[PBEsol] Co2CuFeGe8La4 [Cm, #8], at 5 GPa: mean density of states in a window of roughly ±0.4 eV centred on EF = 0.564 states/eV per atom
[PBEsol] ErNbO6Pb2 [Fm-3m, #225]: ΔEf = -2.2 eV per atom